Simulation summary

## Sn4C3Ge in P3m1, trigonal, -0.75% uniaxial strain parallel to [0001]
rev-vdW-DF2 results
calculated band gap: 0.0 eV